(11$\bar{2}$0) Ca$_{4}$Sb$_{2}$Se surface in P$\bar{6}$m2, t$_{film}$ = 5.0 Å; DFT (PBE); computed band gap 1.06 eV
WS$_{2}$, neutral S vacancy (V$_\text{S}$) in a sheet, supercell of 36 atoms, under tungsten-rich conditions; DFT-LDA (remark: doubtful: it includes the strain energy of another functional's geometry); E$_{f}$ 1.91 eV